{"compound": "the gas-phase reaction Sb(nPr)Cl2 → SbCl2 + nPr", "method": "a collision-limit estimate on r²SCAN-D4//PBE0-D3(BJ)", "remark": "not checked against measurements", "log10(k∞,max/s⁻¹) at 200 °C": -3.9, "log10(k∞,max/s⁻¹) at 300 °C": 0.2, "log10(k∞,max/s⁻¹) at 400 °C": 3.1}
{"compound": "gas-phase reaction B(OSiMe3)3 → B(OSiMe3)2 + OSiMe3", "method": "a collision-limit estimate on ωB97M(2)//PBE0-D3(BJ)", "remark": "not checked against measurements", "log10(k∞,max/s⁻¹) at 200 °C": -47.9, "log10(k∞,max/s⁻¹) at 300 °C": -35.7, "log10(k∞,max/s⁻¹) at 400 °C": -27.2}
{"compound": "gas-phase reaction RuCpI(CO)2 → RuI(CO)2 + Cp", "method": "a collision-limit estimate on CCSD(T)//PBE0-D3(BJ)", "remark": "not checked against measurements", "log10(k∞,max/s⁻¹) at 200 °C": -22.3, "log10(k∞,max/s⁻¹) at 300 °C": -14.7, "log10(k∞,max/s⁻¹) at 400 °C": -9.4}
{"compound": "gas-phase reaction ZrCl3(OEt) → ZrCl2(OEt) + Cl", "method": "a collision-limit estimate on CCSD(T)//PBE0-D3(BJ)", "remark": "not checked against measurements", "log10(k∞,max/s⁻¹) at 200 °C": -35.3, "log10(k∞,max/s⁻¹) at 300 °C": -26.1, "log10(k∞,max/s⁻¹) at 400 °C": -19.6}
{"compound": "gas-phase reaction Cu(acac)(PEt3) → Cu(acac) + PEt3", "system": "acac: acetylacetonato", "method": "a collision-limit estimate on ωB97M-V//PBE0-D3(BJ)", "remark": "not checked against measurements", "log10(k∞,max/s⁻¹) at 200 °C": -1.1, "log10(k∞,max/s⁻¹) at 300 °C": 2.3, "log10(k∞,max/s⁻¹) at 400 °C": 4.7}
{"compound": "the gas-phase reaction SiMeCl3 → SiMeCl2 + Cl", "method": "a collision-limit estimate on CCSD(T)//PBE0-D3(BJ)", "remark": "not checked against measurements", "log10(k∞,max/s⁻¹) at 200 °C": -33.5, "log10(k∞,max/s⁻¹) at 300 °C": -24.6, "log10(k∞,max/s⁻¹) at 400 °C": -18.3}
{"compound": "the gas-phase reaction PCl4 → PCl3 + Cl", "method": "a collision-limit estimate on r²SCAN-D4//PBE0-D3(BJ)", "remark": "not checked against measurements", "log10(k∞,max/s⁻¹) at 200 °C": 2.6, "log10(k∞,max/s⁻¹) at 300 °C": 4.9, "log10(k∞,max/s⁻¹) at 400 °C": 6.5}
{"compound": "gas-phase reaction SiCl2(AsH3) → SiCl2 + AsH3", "method": "a collision-limit estimate on PBE0-D3(BJ)", "remark": "not checked against measurements", "log10(k∞,max/s⁻¹) at 200 °C": 12.9}
{"compound": "the gas-phase reaction VPhCl3 → VCl3 + Ph", "method": "a collision-limit estimate on ωB97M-V//PBE0-D3(BJ)", "remark": "not checked against measurements; unsure, as CCSD(T) disagrees", "log10(k∞,max/s⁻¹) at 200 °C": -3.3, "log10(k∞,max/s⁻¹) at 300 °C": 0.6, "log10(k∞,max/s⁻¹) at 400 °C": 3.3}
{"compound": "gas-phase reaction BiH → Bi + H", "method": "a collision-limit estimate on ωB97M-V//PBE0-D3(BJ)", "remark": "not checked against measurements; spin-orbit coupling is treated only roughly", "log10(k∞,max/s⁻¹) at 200 °C": -8.2, "log10(k∞,max/s⁻¹) at 300 °C": -4.1, "log10(k∞,max/s⁻¹) at 400 °C": -1.2}
{"compound": "gas-phase reaction Hf(OMe)4(NH3) → Hf(OMe)4 + NH3", "method": "a collision-limit estimate on CCSD(T)//PBE0-D3(BJ)", "remark": "not checked against measurements", "log10(k∞,max/s⁻¹) at 200 °C": 10.1, "log10(k∞,max/s⁻¹) at 300 °C": 11.2, "log10(k∞,max/s⁻¹) at 400 °C": 11.9}
{"compound": "gas-phase reaction Ir(acac)(cod) → Ir(cod) + acac", "system": "acac: acetylacetonato, cod: 1,5-cyclooctadiene", "method": "a collision-limit estimate on r²SCAN-D4//PBE0-D3(BJ)", "remark": "not checked against measurements", "log10(k∞,max/s⁻¹) at 200 °C": -32.4, "log10(k∞,max/s⁻¹) at 300 °C": -22.9, "log10(k∞,max/s⁻¹) at 400 °C": -16.3}
{"compound": "gas-phase reaction MgCp(hmds) → MgCp + hmds", "system": "hmds: bis(trimethylsilyl)amido", "method": "a collision-limit estimate on PBE0-D3(BJ)", "remark": "not checked against measurements", "log10(k∞,max/s⁻¹) at 200 °C": -22.8, "log10(k∞,max/s⁻¹) at 300 °C": -15.4, "log10(k∞,max/s⁻¹) at 400 °C": -10.2}
{"compound": "gas-phase reaction In(NHtBu)3 → In(NHtBu)2 + NHtBu", "method": "a collision-limit estimate on r²SCAN-D4//PBE0-D3(BJ)", "remark": "not checked against measurements", "log10(k∞,max/s⁻¹) at 200 °C": -5.9, "log10(k∞,max/s⁻¹) at 300 °C": -1.2, "log10(k∞,max/s⁻¹) at 400 °C": 2.0}
{"compound": "gas-phase reaction GaH3(OH2) → GaH3 + H2O", "method": "a collision-limit estimate on PBE0-D3(BJ)", "remark": "not checked against measurements", "log10(k∞,max/s⁻¹) at 200 °C": 10.5, "log10(k∞,max/s⁻¹) at 300 °C": 11.4, "log10(k∞,max/s⁻¹) at 400 °C": 12.0}
{"compound": "gas-phase reaction TaCl2(OH)3 → TaCl(OH)3 + Cl", "method": "a collision-limit estimate on CCSD(T)//PBE0-D3(BJ)", "remark": "not checked against measurements", "log10(k∞,max/s⁻¹) at 200 °C": -28.2, "log10(k∞,max/s⁻¹) at 300 °C": -20.2, "log10(k∞,max/s⁻¹) at 400 °C": -14.6}
{"compound": "gas-phase reaction Pt(C5Me5)Me3 → PtMe3 + C5Me5", "method": "a collision-limit estimate on PBE0-D3(BJ)", "remark": "not checked against measurements", "log10(k∞,max/s⁻¹) at 200 °C": -11.3, "log10(k∞,max/s⁻¹) at 300 °C": -5.6, "log10(k∞,max/s⁻¹) at 400 °C": -1.6}
{"compound": "the gas-phase reaction SiCl2(C2H4) → SiCl2 + C2H4", "method": "a collision-limit estimate on r²SCAN-D4//PBE0-D3(BJ)", "remark": "not checked against measurements", "log10(k∞,max/s⁻¹) at 200 °C": 5.6, "log10(k∞,max/s⁻¹) at 300 °C": 7.8, "log10(k∞,max/s⁻¹) at 400 °C": 9.3}
{"compound": "gas-phase reaction Zn(iBu)2 → Zn(iBu) + iBu", "method": "a collision-limit estimate on CCSD(T)//PBE0-D3(BJ)", "remark": "not checked against measurements", "log10(k∞,max/s⁻¹) at 200 °C": -13.1, "log10(k∞,max/s⁻¹) at 300 °C": -7.2, "log10(k∞,max/s⁻¹) at 400 °C": -3.0}
{"compound": "gas-phase reaction GeH3(OiPr) → GeH3 + OiPr", "method": "a collision-limit estimate on r²SCAN-D4//PBE0-D3(BJ)", "remark": "not checked against measurements", "log10(k∞,max/s⁻¹) at 200 °C": -19.2, "log10(k∞,max/s⁻¹) at 300 °C": -12.7, "log10(k∞,max/s⁻¹) at 400 °C": -8.1}
{"compound": "gas-phase reaction BMe(OH)2 → BMe(OH) + OH", "method": "a collision-limit estimate on r²SCAN-D4//PBE0-D3(BJ)", "remark": "not checked against measurements", "log10(k∞,max/s⁻¹) at 200 °C": -46.8, "log10(k∞,max/s⁻¹) at 300 °C": -35.4, "log10(k∞,max/s⁻¹) at 400 °C": -27.4}
{"compound": "gas-phase reaction TiCl3(NH2) → TiCl3 + NH2", "method": "a collision-limit estimate on ωB97M(2)//PBE0-D3(BJ)", "remark": "not checked against measurements", "log10(k∞,max/s⁻¹) at 200 °C": -19.6, "log10(k∞,max/s⁻¹) at 300 °C": -13.2, "log10(k∞,max/s⁻¹) at 400 °C": -8.7}
{"compound": "the gas-phase reaction SiMe2(OH)2 → SiMe2(OH) + OH", "method": "a collision-limit estimate on CCSD(T)//PBE0-D3(BJ)", "remark": "not checked against measurements", "log10(k∞,max/s⁻¹) at 200 °C": -43.2, "log10(k∞,max/s⁻¹) at 300 °C": -32.4, "log10(k∞,max/s⁻¹) at 400 °C": -24.8}
{"compound": "gas-phase reaction BEt2 → BEt + Et", "method": "a collision-limit estimate on ωB97M(2)//PBE0-D3(BJ)", "remark": "not checked against measurements", "log10(k∞,max/s⁻¹) at 200 °C": -14.7, "log10(k∞,max/s⁻¹) at 300 °C": -8.7, "log10(k∞,max/s⁻¹) at 400 °C": -4.6}